Computed values

Compound	Space group	Functional	Heat of formation [eV atom⁻¹]	experiment
Ba2InSbO6	Fm-3m	SevenNet-0 (machine-learned potential)	-2.2	-
HP1-SiS₂	P2₁/c	MACE-MPA-0+D3(BJ) (machine-learned potential)	-0.8	SiS2 (Ibam): formation enthalpy -250.6 kJ/mol (298 K)